hexagonal titanium(101̄0)/orthorhombic AgCu₂PS₄(010) interface by r²SCAN+rVV10 with HSE06 band edges (remark: this method failed a lab check: a barrier's change between two metals on one substrate) => φBn 1.80 eV, φBp 0.70 eV
Sc_Ti at the Ti₃SiC₂(0001)/4H-SiC(0001) interface, 2D concentration of 3.05×10¹⁴ atoms per cm² by HSE06 (remark: the cell has a built-in field; an idealized interface; the same calculation in r2SCAN failed its lab check on Si and Ge) => electron Schottky barrier height 1.30 eV, hole barrier height 1.83 eV
orthorhombic titanium monosilicide (001)/monoclinic gallium(III) selenide (010) interface by r²SCAN+rVV10 with HSE06 band edges (remark: this method failed a lab check: a barrier's change between two metals on one substrate) => φBn 0.68 eV, φBp 1.38 eV
triclinic HZO(110) on hexagonal titanium(101̄0), which rearranged by r²SCAN+rVV10 (remark: an idealized interface; this method failed its lab check) => relaxed-ion inverse interface capacitance -0.6 m²/F, interface contribution to EOT (relaxed ions) -0.2 Å
Cmcm YGe(010) on Cmcm CaSO4(100) by r²SCAN+rVV10 (remark: this method failed a lab check: work of separation) => ideal work of separation (W_sep) 0.54 J/m²
monoclinic gadolinium tantalate (010)/orthorhombic magnesium dititanate (001) interface by r²SCAN+rVV10 with HSE06 band edges (remark: 4f levels left out) => valence band step from the substrate to the film -0.45 eV, conduction band step from the substrate to the film 0.70 eV
In0.9375Ga0.0625As/AlAs0.25Sb0.75 on AlAs0.25Sb0.75(001) by HSE06 + SOC => conduction band step from the first layer to the second layer 1.236 eV, valence band step from the second layer to the first layer -0.083 eV, calculated Eg(first layer) 0.321 eV, calculated Eg(second layer) 1.473 eV
cubic SiC₂N₄(100) on orthorhombic silver thiophosphate (100) by r²SCAN+rVV10 => ideal work of separation (W_sep) 1.19 J/m², shortest nearest-neighbor distance across the interface 2.17 Å, dipole-induced potential shift at the interface 1.37 eV
cubic Ir₃Ge₇(100)/cubic lithium bromide (100) interface by r²SCAN+rVV10 with HSE06 band edges (remark: this method failed a lab check: a barrier's change between two metals on one substrate) => φBn 2.90 eV, φBp 3.23 eV
tetragonal iridium oxide (101) on hexagonal cadmium selenide (101̄0) by r²SCAN+rVV10 => shortest nearest-neighbor distance across the interface 2.31 Å, dipole-induced potential shift at the interface 0.02 eV
interface between amorphous Al₀.₅Ta₀.₅O₁.₄₅N₀.₃₆ and gallium nitride by r²SCAN with hybrid band edges (remark: a learned potential made the glass) => valence band step from the insulator to the semiconductor 0.382 eV
TiIr3 on SiGe(110) by r²SCAN with HSE06 band edges (remark: this method failed its lab check) => φBn 0.74 eV, φBp 0.29 eV